First-principles data

Compound	Space group	Case	Method	Substitutional energy [eV]
La5Si3O	P63/mcm, #193	N(O), 1-in-4 replacement	PBEsol	3.02